First-principles data

rhombohedral Ca3UO6 (No. 148); r2SCAN (on a learned potential's structures, which DFT didn't relax again where its forces were small, with any size correction from that potential's own relaxations); migration barrier for interstitial Cu along the easiest path 0.766 eV
MnGeO3 (C2/c); r2SCAN+U (on a learned potential's structures, which DFT didn't relax again where its forces were small, with any size correction from that potential's own relaxations); migration barrier for interstitial Cu along the easiest path 0.916 eV
monoclinic Nd2GeO5 (No. 14); r2SCAN (on a learned potential's structures, which DFT didn't relax again where its forces were small, with any size correction from that potential's own relaxations); migration barrier for interstitial Cu along the easiest path 0.577 eV
orthorhombic Sc2GaVO6 (No. 73), ion: Cu, by: interstitial, directions: 1; r2SCAN+U (on a learned potential's structures, which DFT didn't relax again where its forces were small, with any size correction from that potential's own relaxations); migration barrier for interstitial Cu along the easiest path 0.695 eV